Calculated properties

An O atom (bonded to 2 Si at 1.73 to 1.77 Å and 1 Al at 1.81 Å; 3.3 Å from the defect's centre; 1.4 Å into the amorphous SiO2 from the interface) at an O vacancy with added H (charge +3; 0.6 Å into the amorphous Al2O3 from the interface) in a stack of a-Al2O3-coated a-SiO2 was studied in hybrid DFT (HSE06) (remark: one small model of the interface; includes a wider rearrangement of the stack; atoms move off their sites; the passivant doesn't stay bonded at the defect), where its q_IAO(O) in the ground state equals -0.88 e.
An O atom (bonded to 1 H at 1.01 Å, 2 In at 2.13 to 2.30 Å and 1 Hf at 2.49 Å; bonded to the added H; 1.1 Å into the amorphous InGaZnO4 from the interface) at Hf on Ga's site with added H (charge +2; 2.3 Å into the amorphous InGaZnO4 from the interface) in a stack of a-HfO2-coated a-InGaZnO4 was studied in hybrid DFT (HSE06) (remark: one small model of the interface; includes a wider rearrangement of the stack), where its q_IAO(O) in the ground state equals -0.79 e.
Within hybrid DFT (HSE06), an O atom (bonded to 1 O at 1.44 Å and 2 Ga at 1.93 to 2.11 Å; 4.2 Å from the defect's centre; 5.7 Å into the amorphous InGaZnO4 from the other interface) at interstitial O (charge 0; 6.2 Å into the amorphous InGaZnO4 from the interface) in a stack of a-SiO2-coated a-InGaZnO4 (remark: one small model of the interface; includes a wider rearrangement of the stack; atoms move off their sites) is found to have a q_IAO(O) in the ground state of -0.42 e.
Within hybrid DFT (HSE06), an O atom (bonded to 2 Si at 1.60 to 1.66 Å with an angle of 134°; 3.4 Å from the defect's centre; 1.5 Å into the amorphous SiO2 from the interface) at a Ge dangling bond (backed by two Ge and one Si) (charge -1; 0.3 Å into the Si0.25Ge0.75 from the interface) in a stack of SiO2 on the (001) surface of relaxed Si0.25Ge0.75 (remark: one small model of the interface; the alloy is an ordered stand-in) is found to have a q_IAO(O) in the ground state of -0.92 e.
Within hybrid DFT (HSE06), an O atom (bonded to 1 Al at 1.81 Å and 2 Ga at 1.91 Å; 1.9 Å from the defect's centre; 0.3 Å into the amorphous Al2O3 from the interface) at a Ga dangling bond (backed by two As and one O) (charge 0; spin moment 1 μB; 0.5 Å into the GaAs from the interface) in a stack of Al2O3 on GaAs(001) (Ga-term.) (remark: one small model of the interface) is found to have a q_IAO(O) in the ground state of -0.80 e.
An O atom (bonded to 3 Al at 1.78 to 1.93 Å; 4.3 Å from the defect's centre; 5.1 Å into the amorphous Al2O3 from the other interface) at an O vacancy (charge +2; 4.2 Å into the amorphous Al2O3 from the interface) in a stack of a-HfO2-coated a-Al2O3 was studied in hybrid DFT (HSE06) (remark: one small model of the interface; includes a wider rearrangement of the stack), where its q_IAO(O) in the ground state equals -0.89 e.
An O atom (bonded to 2 Hf at 2.08 to 2.22 Å and 1 Zr at 2.11 Å; 4.0 Å from the defect's centre; 4.6 Å into the orthorhombic Hf0.5Zr0.5O2 from the interface) at interstitial H (charge -1; 4.2 Å into the orthorhombic Hf0.5Zr0.5O2 from the interface) in a stack of orthorhombic Hf0.5Zr0.5O2(100) on amorphous SiO2 was studied in hybrid DFT (HSE06) (remark: one small model of the interface; the alloy is an ordered stand-in), where its q_IAO(O) in the ground state equals -0.81 e.
An O atom (bonded to 1 N at 1.24 Å and 2 Hf at 2.23 to 2.66 Å; bonded to the added N; 0.6 Å into the amorphous In2O3 from the interface) at an O vacancy with added N (charge +5; 1.6 Å into the amorphous In2O3 from the interface) in a stack of a-HfO2-coated a-In2O3 was studied in hybrid DFT (HSE06) (remark: one small model of the interface; includes a wider rearrangement of the stack; atoms move off their sites), where its q_IAO(O) in the ground state equals -0.36 e.
Within hybrid DFT (HSE06), an O atom (bonded to 2 Si at 1.65 Å with an angle of 125°; 2.5 Å from the defect's centre; 1.4 Å into the Si0.75Ge0.25 from the interface) at interstitial H (charge 0; spin moment 1 μB; 0.6 Å into the amorphous SiO2 from the interface) in a stack of SiO2 on the (001) surface of Si0.75Ge0.25 constrained in plane to the silicon lattice (remark: one small model of the interface; the alloy is an ordered stand-in; includes a wider rearrangement of the stack) is found to have a q_IAO(O) in the ground state of -0.89 e.
An O atom (bonded to 1 H at 0.97 Å and 3 Hf at 2.19 to 2.37 Å; bonded to the added H; 1.1 Å into the amorphous HfO2 from the SiO2/HfO2 interface nearest the channel's lower face) at interstitial H (charge +1; 1.2 Å into the amorphous HfO2 from the SiO2/HfO2 interface nearest the channel's lower face) in a stack of HfO2/SiO2 on Si(110) was studied in hybrid DFT (HSE06) (remark: one small model of the interface), where its q_IAO(O) in the ground state equals -0.78 e.
Within hybrid DFT (HSE06), an O atom (bonded to 2 Al at 1.74 to 1.78 Å with an angle of 121°; 2.4 Å from the defect's centre; 0.4 Å into the amorphous In3GaZn2O8 from the interface) at C on O's site with added H (charge +5; 0.7 Å into the amorphous In3GaZn2O8 from the interface) in a stack of amorphous Al2O3 on amorphous In3GaZn2O8 (remark: one small model of the interface; includes a wider rearrangement of the stack; an unsure alignment; atoms move off their sites) is found to have a q_IAO(O) in the ground state of -0.93 e.
Within hybrid DFT (HSE06), an O atom (bonded to 2 Si at 1.60 to 1.64 Å with an angle of 118°; 1.5 Å into the amorphous SiO2 from the interface) in a stack of β-phase Ga2O3(001) with an amorphous SiO2 overlayer (remark: one small model of the interface) is found to have a q_IAO(O) in the ground state of -0.90 e.
Within hybrid DFT (HSE06), an O atom (bonded to 1 H at 0.97 Å, 3 Zn at 2.07 to 2.27 Å and 1 In at 2.39 Å; bonded to the added H; 7.0 Å into the amorphous InGaZn4O7 from the interface) at N on O's site with added H (charge +5; spin moment 1 μB; 6.7 Å into the amorphous InGaZn4O7 from the interface) in a stack of a-Al2O3-coated a-InGaZn4O7 (remark: one small model of the interface; includes a wider rearrangement of the stack; an unsure alignment; atoms move off their sites) is found to have a q_IAO(O) in the ground state of -1.01 e.
An O atom (bonded to 1 Cl at 1.62 Å and 1 Al at 1.80 Å with an angle of 125°; bonded to the added Cl; 1.5 Å into the amorphous Al2SiO5 from the interface at the Ga face (0001) of GaN) at a Ga dangling bond (backed by three N) with added Cl (charge +2; at the interface at the Ga face (0001) of GaN) in a stack of GaN(0001)–Al2SiO5 interface structure was studied in hybrid DFT (HSE06) (remark: one small model of the interface; includes a wider rearrangement of the stack; atoms move off their sites), where its q_IAO(O) in the ground state equals -0.69 e.
Within hybrid DFT (HSE06), an O atom (bonded to 1 H at 0.96 Å and 2 Al at 1.76 to 1.98 Å; bonded to the added H; 1.3 Å into the amorphous Al2O3 from the interface) at interstitial H (charge +1; 0.3 Å into the amorphous Al2O3 from the interface) in a stack of Al2O3 on As-terminated In0.5Ga0.5As(001) (remark: one small model of the interface; the alloy is an ordered stand-in; includes a wider rearrangement of the stack) is found to have a q_IAO(O) in the ground state of -0.79 e.
An O atom (bonded to 2 Si at 1.65 to 1.66 Å with an angle of 144°; 6.9 Å from the defect's centre; 0.1 Å into the Si from the Si/SiO2 interface at the channel's upper face) at interstitial H (charge -1; 2.7 Å into the amorphous SiO2 from the SiO2/ZrO2 interface nearest the channel's upper face) in a stack of ZrO2/SiO2 bilayer on (001) silicon was studied in hybrid DFT (HSE06) (remark: one small model of the interface), where its q_IAO(O) in the ground state equals -0.89 e.
Within hybrid DFT (HSE06), an O atom (bonded to 1 Si at 1.59 Å and 1 Sb at 1.94 Å with an angle of 142°; bonded to the added Sb; 4.8 Å into the amorphous SiO2 from the interface at the Si face (0001) of 4H-SiC) at a Si dangling bond (backed by three O) with Sb in place of the Si (charge 0; 4.8 Å into the amorphous SiO2 from the interface at the Si face (0001) of 4H-SiC) in a stack of SiO2/4H-SiC (polar faces) (remark: one small model of the interface) is found to have a q_IAO(O) in the ground state of -0.93 e.
An O atom (bonded to 2 Si at 1.64 Å with an angle of 129°; 2.5 Å from the defect's centre; 1.8 Å into the Si from the interface) at a regular Si-Si bond with added NH (charge 0; 1.2 Å into the Si from the interface) in a stack of SiO2/Si(001) stack (structure 3) was studied in hybrid DFT (HSE06) (remark: one small model of the interface), where its q_IAO(O) in the ground state equals -0.92 e.
An O atom (bonded to 3 Al at 1.78 to 1.93 Å; 2.3 Å from the defect's centre; 4.3 Å into the amorphous Al2O3 from the interface) at an O vacancy (charge 0; 2.6 Å into the amorphous Al2O3 from the interface) in a stack of β-phase Ga2O3(-201) with an amorphous Al2O3 overlayer was studied in hybrid DFT (HSE06) (remark: one small model of the interface; the glass has partly ordered), where its q_IAO(O) in the ground state equals -0.91 e.